First-principles data

Na2ZnSiS4 (I-4) / DD-r2SCANH with spin-orbit coupling / DD-r²SCANH Eg(min. direct) − Eg(fundamental): 0.00 eV